First-principles data

According to HSE, Hg3BeTe2Cl4 (space group Cc) has a calculated band gap of 3.4 eV.
At the HSE level, CuNaSe (space group P4/nmm) shows a calculated band gap of 1.2 eV.
At the r²SCAN level, EuGeO6Sb (space group P312) shows a calculated band gap of 0.6 eV.
At the HSE level, CCaO3 (space group P-62c) shows a calculated band gap of 6.4 eV.
At the DD-r2SCANH with spin-orbit coupling level, FIrO (space group Pmn21) shows a calculated band gap of 1.7 eV.
According to HSE, Hf3N3O4Ta (space group R3m) has a calculated band gap of 4.3 eV.
At the r2SCAN+D4 level, GeI3Li (space group Cm) shows a calculated band gap of 2.6 eV.
According to HSE, Br2FRbSn (space group Cm) has a calculated band gap of 2.6 eV.
At the HSE level, CoH5Sr2 (space group I4mm) shows a calculated band gap of 0.9 eV.
According to GGA-PBE, Cl4CrLi2 (space group C2/m) has a calculated band gap of 0.8 eV.
At the r2SCAN+U level, Ba2CrO4 (space group Pnma) shows a calculated band gap of 1.9 eV.
According to GGA-PBE, B6MgV2 (space group R-3m) has a calculated band gap of 0.0 eV.
According to HSE, CaO3Pt (space group P6322) has a calculated band gap of 3.9 eV.
According to r²SCAN, AgF3H (space group Pnma) has a calculated band gap of 1.0 eV.
At the r2SCAN+rVV10 level, Cl6CsTa (space group F-43m) shows a calculated band gap of 3.1 eV.
At the HSE level, SiTe2Tl (space group I-42m) shows a calculated band gap of 1.8 eV.